| Crystal | Space group | System | Method | Remark | Result |
|---|---|---|---|---|---|
| Co2Pt4Ni3 | C2/m | - | EAM (force field) | - | min. optical phonon freq. at Γ (imag. as negative) 61.88 1/cm |
| Pb3Se2Te | C2/m, no. 12 | - | GGA-PBEsol | - | volume 30.0 Å^3/atom |
| ordered Ga0.25Al0.75As | I-42m, no. 121 | neutral As vacancy (V_As), 32-atom cell | AM05 | doubtful: the moment doesn't fit the electron count, so bands are partly filled on this k-mesh | total magnetic moment per cell 0.699 Bohr magnetons; maximum spin magnetic moment on a single atom 0.088 Bohr magnetons |
| geikielite (MgTiO3) | R-3 | Sr substituting for Mg, 1 in 14 | r2SCAN+SOC | - | energy of substitution 0.69 eV |
| B5N2PAs2 | Cm, no. 8 | neutral N vacancy (V_N) (site 1 of 2), 30-atom cell | evGW0@r2SCAN | - | calculated largest eigenvalue gap in the neighborhood of the Fermi level 0.550 eV; calculated E_LUMO − E_HOMO 0.494 eV |
| Ba2HfOS3 | Immm, no. 71 | Br replacing S (Br_S) (next to 1 Hf), 1 in 15 | r2SCAN meta-GGA | - | energy of substitution 0.46 eV |
| FeCo2B | Pna2_1, no. 33 | - | r2SCAN meta-GGA | - | crystal density 8.080 g/cm³; mean NN distance 2.045 Å; unit-cell edge length a 5.260 Å; length of lattice vector b 4.361 Å; unit-cell edge length c 6.612 Å; average nearest-neighbor distance around Fe (CN = 2) 2.086 Å |
| Cs4PdPtNi2H12 | C2/m, no. 12 | - | r2SCAN meta-GGA | - | average nearest-neighbor distance around Pd (CN = 6) 1.847 Å; average nearest-neighbor distance around Pt (CN = 6) 1.779 Å |
| TiNi2Si2 | I4/mmm | Al substituting for Si, 5.56% Al | HSE12 | - | average DOS within approximately ±0.4 eV of the Fermi level 0.437 states/eV per atom |
| MnAu5Cu | P4/mmm, no. 123 | neutral Cu vacancy (V_Cu), 28-atom cell | r2SCAN meta-GGA | - | average outward displacement of the defect's nearest neighbors -0.090 Å; largest displacement of a host atom 0.092 Å |
| Ba3CaMg | Cmcm, no. 63 | neutral Ba on the Ca site (Ba_Ca), 30-atom cell, from the pure elements | HSE06 hybrid DFT | doubtful: it includes the strain energy of another functional's geometry | formation enthalpy 0.22 eV |
| MgVO3 | Cmcm | - | DFT-LDA | - | total magnetic moment per atom 0.20 μB/atom |
| MgZr3N | Cmcm | neutral Zr vacancy (15-fold site), 30-atom cell | r2SCAN meta-GGA | - | average outward displacement of the defect's nearest neighbors 0.090 Å; largest displacement of a host atom 0.147 Å |
| ordered Sn0.5Ge0.5O2(100) surface | I4_1md, no. 109 | 9.8 Å film | HISS | doubtful: it includes the strain energy of another functional's geometry | surface energy σ 1.20 J/m^2 |
| NiZnAl4 | Fddd, no. 70 | Fe replacing Al (Fe_Al), 1 in 16 | GGA-PBEsol | - | energy of substitution 1.39 eV |
| SrSnS2 | Pmn2_1, no. 31 | - | GGA-PBEsol | - | formation energy -1.32 eV atom⁻¹ |
| ordered K2SiAs0.5P1.5 | Cm, no. 8 | - | r2SCAN meta-GGA | - | directional harmonic mean hole mass ⟨1/mh*⟩⁻¹ 0.952 m_e; shear modulus (VRH average) 13.53 GPa; aggregate Young's modulus Y (VRH) 34.60 GPa; ΔE_mix vs. Ibam K2SiP2 and Ibam K2SiAs2 1.342 meV atom⁻¹; Poisson's ratio (Voigt–Reuss–Hill average) 0.279; polycrystalline P-wave velocity 4.403 km s⁻¹ |
| Ni2AgAl3 | P4/mmm, no. 123 | - | GGA-PBEsol | - | average DOS within approximately ±0.2 eV of the Fermi level 0.318 states/eV per atom |
| ZrMnGe2 | P4/nmm | - | r2SCAN meta-GGA | doubtful | average DOS within approximately ±0.2 eV of the Fermi level 0.398 states/eV per atom; spin polarization near EF -3.88 % |
| RbCuMnTe2 | F222, no. 22 | - | HSE06 hybrid DFT | - | volume 30.0 Å^3/atom |
| La6Co2N(010) surface | C2/m, no. 12 | 7.7 Å film | HSE06 hybrid DFT | doubtful: it includes the strain energy of another functional's geometry | surface energy σ 0.54 J/m^2 |
| Ag7Al(100) surface | I4/mmm, no. 139 | 10.1 Å film | r2SCAN meta-GGA | - | electron work function 4.24 eV |
| Y3Se2 | R-3c, no. 167 | - | r2SCAN-L | doubtful: it includes the strain energy of another functional's geometry | formation energy -1.40 eV atom⁻¹ |
| TaTe4I | P-1, no. 2 | - | DFT-LDA | doubtful: it includes the strain energy of another functional's geometry | formation energy -0.33 eV atom⁻¹ |